Calculated properties

Q: What does revPBE give for the (100) surface of β-tin-type InSb (14.9 Å slab)?
A: The calculated electronic band gap is 0.00 eV.
Experimentally, bulk InSb (F-43m) has a band gap of 0.17 eV (298 K).

Q: What does r2SCAN give for CdZn3S2Se2 (Cmm2, no. 35)?
A: The calculated electronic band gap is 1.85 eV.

Task: estimate the HSE06@PBE result for a film with its surfaces parallel to the (11-20) planes of ordered Ga0.5Al0.5P (≈8-Å-thick layer, film plane {110} in the underlying cubic frame, outermost P exchanged for Sb).
Answer: calculated electronic band gap 0.66 eV

Task: estimate the PBE+D3(BJ) result for the (100) surface of In5P2As2Sb (Imm2) (4.4 Å film).
Answer: calculated electronic band gap 1.54 eV

Task: estimate the LDA result for the (11-20) surface of SnSi2Ge3 (P3m1, no. 156) (4.1 Å film with H-terminated surfaces).
Answer: calculated electronic band gap 1.91 eV

Q: What does BLYP give for the (110) surface of TiGeSi (F222) (8.4 Å film)?
A: The calculated electronic band gap is 0.00 eV.

Task: estimate the HSE06@PBE result for the (11-20) surface of ordered In0.5Al0.5N (P3m1, no. 156) (5.0 Å slab).
Answer: calculated electronic band gap 1.65 eV
As measured, In0.5Al0.5N (alloy, wurtzite, P63mc) has an optical gap of 2.56 eV (film, sputtered on sapphire, degenerate n-type 10^20-10^21 cm-3, Burstein-Moss shifted).

Task: estimate the LDA result for a film with its surfaces parallel to the (100) planes of CaSi (thickness ≈ 11 Å, Ba substituted for the outermost Ca).
Answer: calculated electronic band gap 0.00 eV

Q: What does PBE give for the (100) surface of CoB (Pnma, no. 62) (7.7 Å slab)?
A: The calculated electronic band gap is 0.00 eV.
In the lab, bulk CoB (Pnma) shows a band gap of 0 eV (a metal, no gap).

Q: What does HSE06@PBE give for Mg6CdHgZn4O12 (P1, no. 1)?
A: The calculated electronic band gap is 2.63 eV.

Task: estimate the SCAN result for VNb2N3 (P-62m, no. 189).
Answer: calculated electronic band gap 0.00 eV

Task: estimate the r2SCAN result for L10 FePd.
Answer: calculated electronic band gap 0.00 eV

Task: estimate the HSE03 result for the (010) surface of ordered Sn0.5Ge0.5Te (Cm, no. 8) (6.4 Å slab).
Answer: calculated electronic band gap 0.47 eV

Q: What does PBE give for YInSc5N7 (Cm, no. 8)?
A: The calculated electronic band gap is 0.44 eV.

Task: estimate the HSE06@PBE result for a sheet of InGaSSe (R3m) (4 layers).
Answer: calculated electronic band gap 1.04 eV

Task: estimate the HSEsol result for the (11-20) surface of Al3PAs2 (P3m1, no. 156) (6.0 Å slab).
Answer: calculated electronic band gap 0.96 eV

Task: estimate the PBEsol result for a film with its surfaces parallel to the (0001) planes of ScCd3 (thickness ≈ 10 Å, Zn substituted for the outermost Cd).
Answer: calculated electronic band gap 0.00 eV

Q: What does optB88-vdW give for the (11-20) surface of TaNbCN (R3m, no. 160) (7.9 Å slab)?
A: The calculated electronic band gap is 0.00 eV.

Q: What does PBE give for Ta2VC3 (P-3m1, no. 164)?
A: The calculated electronic band gap is 0.00 eV.

Task: estimate the HSE06@PBE result for ordered Bi2Se0.5S2.5 (Pm, no. 6).
Answer: calculated electronic band gap 0.93 eV

Q: What does HSE06@PBE give for In2GaSe3 (Cm, no. 8)?
A: The calculated electronic band gap is 0.95 eV.

Task: estimate the HSE06@PBE result for the (110) surface of zinc-blende GaAs (F-43m) (12.2 Å film).
Answer: calculated electronic band gap 1.50 eV
Measurements on bulk GaAs (F-43m) find a band gap of 1.4 eV (300 K).

Task: estimate the PBE+D4 result for Rb2MgZnF6 (P4/mmm).
Answer: calculated electronic band gap 4.41 eV

Task: estimate the LDA (VWN) result for a (111) film of Co (about 14 Å thick, with Pt for the outermost Co).
Answer: calculated electronic band gap 0.00 eV